First-principles data

ωB97X-D3(BJ) gives gaseous MnEt(CO)5⁻ (doublet, anion of: pentacarbonyl(ethyl)manganese) a lowest Hirshfeld spin population on one carbonyl ligand of 0.00 and a highest Hirshfeld spin population on one carbonyl ligand of 0.45.